Simulation summary

ordered In0.5Ga0.5Te [P-6m2] / PET-OMat-S+D3(BJ) (machine-learned potential) (remark: without LO-TO splitting) / highest zone-center phonon 269 cm⁻¹
PtAl4 [I4/m] / MACE-MPA-0 (machine-learned potential) (remark: without LO-TO splitting) / highest zone-center phonon 309 cm⁻¹